Simulation summary

formula, space group, case, theory, remark, result
amorphous oxide with a metal composition of In:Ga:Zn = 2:2:1, -, "O atom (bonded to 1 In and 2 Ga; 2.45 Å from the defect) at interstitial H (charge -1; as H on metal; nearest metals In at 1.7 Å, Ga at 2.5 Å, Ga at 2.6 Å, Zn at 3.2 Å and Ga at 3.3 Å)", HSE06 on r2SCAN geometries, such values missed their lab check; a learned potential made the glass; usually not the lowest form at this charge; includes a lasting rearrangement of the glass, NQCC C_Q for ¹⁷O 5.98 MHz
α-alumina, R3̄c, Ta dopant on an Al site, DD-RSH-CAM, "spin-orbit coupling matters here, and is left out; less sure for a partly filled d or f shell; a charge may not be stable; the host's gap may be too wide", charge-state transition level (2-/4-) referenced to the VBM 9.74 eV; charge-state transition level (2-/4-) under the CBM 0.24 eV
the gas-phase dissociation CHClI2 → CClI2 + H, -, -, ωB97M-V//ωB97X-D3(BJ), not checked against measurements, BDE at 0 K 3.90 eV
Si-doped tetragonal HfO₂ (P42/nmc) with 6.25% of the cation sites substituted, -, "clamped to the polar phase's (111) plane at -2% biaxial strain, in its own lowest orientation, one quasi-random Hf30Si2O64 cell", r2SCAN+rVV10, "not checked against measurements; the tetragonal cell is distorted, and is tetragonal only on average", mean optical dielectric constant 4.59
amorphous oxide with a metal composition of In:Ga:Zn = 2:3:1, -, "In atom (bonded to 5 O and 1 H; to 6 O without the defect; 1.85 Å from the defect) at an O vacancy holding two H (charge 0; as two H on metals; the missing O was bonded to 1 In and 2 Ga; nearest metals Ga at 1.8 Å, In at 2.1 Å, Ga at 2.5 Å, Zn at 3.3 Å and Ga at 3.4 Å)", r2SCAN, "such values missed their lab check, which had only other elements; a learned potential made the glass", QCC C_Q for In-115 195 MHz; electric field gradient asymmetry parameter 0.38
cubic gold, Fm3̄m, "free-standing 0.95 nm thick (111) film, 4 atomic layers, 300 K, current along [10-1]", PBEsol + non-self-consistent spin-orbit coupling on rescaled r2SCAN geometries, not checked against measurements, "width-normalised Sharvin conductance G_Sh/W 11.7 G₀/nm; ballistic conductance per unit area 0.962 ×10¹⁵ S/m²; ballistic conductance per unit area normalised by its bulk value 1.05; relative conductivity σ/σ_bulk (constant-τ approximation, same τ for both) 1.01"
decomposition of surface-bound SiH₂I to SiHI* and H* on Ru/Si-terminated CsCl-type RuSi (110), -, -, r2SCAN+rVV10//rev-vdW-DF2, the same calculation in rev-vdW-DF2 missed its lab check, "forward barrier E_a,fwd, referenced to the adsorbed reactant 0.80 eV"
Ru, P63/mmc, "free-standing 1.76 nm thick (11-20) film, 13 atomic layers, 300 K, current along [1-100]", r2SCAN, "not checked against measurements; magnetic here, unlike the bulk, perhaps spuriously; functionals differ widely on its moments", "width-normalised Sharvin conductance G_Sh/W 18.2 G₀/nm; ballistic conductance per unit area 0.803 ×10¹⁵ S/m²; ballistic conductance per unit area normalised by its bulk value 0.571; relative conductivity σ/σ_bulk (constant-τ approximation, same τ for both) 0.268; percentage of ballistic conductance carried by majority-spin electrons 53 %"